Simulation summary

With DFT-PBEsol, we obtain for PuTe2(0 0 1) surface (P4/nmm) (8.7 Å film) a workfunction of 4.7 eV.
With DFT (r2SCAN), we obtain for neutral vanadium on the Mn site in V5MnSi2 (P-4m2) (32-atom cell) an average outward displacement of the defect's nearest neighbors of 0.012 Å and a maximum displacement of a host atom from its unrelaxed position of 0.040 Å.